Computed values

With r²SCAN+U+rVV10, we obtain for the lead manganese oxide Pb2Mn3O8 [No. 12] a magnetization M of 0.69 μB per atom.
Calculations on the cesium dysprosium zinc selenide CsDyZnSe3 [No. 63] with r²SCAN+rVV10 (remark: 4f moments left out) yield a magnetization M of 0.00 μB per atom.
With DFT (PBE), we obtain for the thallium tin iridium sulfide TlSn2IrS6 [No. 193] a magnetization M of 0.00 μB per atom.
With DFT (PBE), we obtain for EuNiPt [P63/mmc] a magnetization M of 2.27 μB per atom.
Calculations on the tantalum bromide TaBr5 [No. 12] with rev-vdW-DF2 yield a magnetization M of 0.00 μB per atom.
With DFT (r2SCAN), we obtain for InTaO4 [P21212] a magnetization M of 0.00 μB per atom.
Calculations on Ti2VIr intermetallic [No. 225] with DFT (PBE) yield a magnetization M of 0.43 μB per atom.
Calculations on the potassium ruthenium phosphide K3Ru4P5 [No. 11] with r²SCAN+rVV10 yield a magnetization M of 0.00 μB per atom.